First-principles data

BeZnSeTe [Pmm2]
functional: HISS
computed E_gap: 2.61 eV

HfPdMn [I4mm]
functional: PBEsol+SOC
remark: not the ground state
computed E_gap: 0.00 eV

tantalum diselenide [Fmm2]
functional: HSE06+D3(BJ)
computed E_gap: 0.00 eV
measured: TaSe2 (phase not stated): band gap 0 eV (a metal, no gap)

WZnAl₂ [I4/mmm]
functional: vdW-DF-cx
computed E_gap: 0.00 eV

InAl₆Sb₇ [R3]
functional: HSEsol
computed E_gap: 1.70 eV

InB3P3As [Cm], +1% biaxial strain in the (001) plane
functional: DFT (r2SCAN)
computed E_gap: 0.23 eV

SrLiP [P63/mmc]
functional: DFT (LDA)
computed E_gap: 1.17 eV

W₅MoN₆ [P3m1]
functional: hybrid DFT (HSE06)
computed E_gap: 0.00 eV

ordered Sr₀.₂₅Ca₁.₇₅Ni [P1], (100) biaxial strain, ε = +3%
functional: hybrid DFT (HSE06)
computed E_gap: 0.00 eV

VAu [P4/mmm], +1.5% uniaxial deformation along [001]
functional: PBEsol+DMFT
computed E_gap: 0.00 eV

Zr₂IClBr₄ [Cm]
functional: HSE06+D3
computed E_gap: 1.08 eV

cadmium tin phosphide [Pmn2₁]
functional: hybrid DFT (HSE06)
remark: doubtful
computed E_gap: 0.21 eV
measured: CdSnP2 (chalcopyrite, I-42d): band gap 1.17 eV (direct, lowest interband transition A)